Calculated properties

| crystal | space group | system | theory | C–H–C valence angle [degrees] |
|---|---|---|---|---|
| carbon | Fd-3m, cubic | H interstitial (H$_{i}$), charge 0, D3d symmetry, atom: the defect's H, with 2 C as neighbours | DFT (r2SCAN) | 180 |